IrAgS4 (P2/m); HSE06 hybrid DFT; theoretical bandgap energy: 0.56 eV
Li2MnSiSe4 (I-4); r2SCANh; theoretical bandgap energy: 3.30 eV